Calculated properties

HSE06@PBE run on ordered Sn0.75Ge0.25O2 [Pmmm] finished: theoretical bandgap = 2.53 eV
HSE06@PBE run on Mo2SSeTe2 [P3m1] finished: theoretical bandgap = 0.85 eV